Calculated properties

Crystal	Space group	Method	Result
orthorhombic LaAuSi2	Cmcm, No. 63	r2SCAN	ε2 at 3 eV excluding the intraband (Drude) term 14; ε2 at 5 eV excluding the intraband (Drude) term 7.2
monoclinic Ni3PtSi4	P21/m, No. 11	r2SCAN	ε2 at 0.5 eV excluding the intraband (Drude) term 42; ε2 at 0.75 eV excluding the intraband (Drude) term 21; ε2 at 1 eV excluding the intraband (Drude) term 15; ε2 at 1.25 eV excluding the intraband (Drude) term 14; ε2 at 1.5 eV excluding the intraband (Drude) term 16; ε2 at 2 eV excluding the intraband (Drude) term 18
tetragonal TaRuPt2	I4/mmm, No. 139	r2SCAN	ε2 at 3 eV excluding the intraband (Drude) term 28; ε2 at 5 eV excluding the intraband (Drude) term 11
orthorhombic La6Cu5Al	Cmmm, No. 65	r2SCAN	ε2 at 0.5 eV excluding the intraband (Drude) term 76; ε2 at 0.75 eV excluding the intraband (Drude) term 43; ε2 at 1 eV excluding the intraband (Drude) term 29; ε2 at 1.25 eV excluding the intraband (Drude) term 23; ε2 at 1.5 eV excluding the intraband (Drude) term 22; ε2 at 2 eV excluding the intraband (Drude) term 17